* tetragonal ScW2Al4 (I4/mmm, no. 139), Sn incorporated on the Al sublattice (Sn_Al), sublattice concentration 1/16: PBEsol ΔE_sub 0.83 eV